Calculated properties

Calculations on Nb2Fe3Al [P63/mmc] with r²SCAN yield a transverse elastic wave velocity in the polycrystal of 3.694 km/s and a θD from the mean sound velocity of 509.5 K. Calculations on Zr₆Ni₂LiCu₃Al₆ [#174] with MACE-MPA-0 (machine-learned potential) yield a transverse elastic wave velocity in the polycrystal of 3.037 km/s and a θD from the mean sound velocity of 396.6 K. Calculations on BaCa₃Au₂O₄Cl₂ [#6] with r²SCAN yield a transverse elastic wave velocity in the polycrystal of 1.935 km/s and a θD from the mean sound velocity of 236.5 K. With PET-OMat-S (machine-learned potential), we obtain for CoRu₃Ni₂Ga₆ [#107] a transverse elastic wave velocity in the polycrystal of 2.726 km/s and a θD from the mean sound velocity of 385.1 K.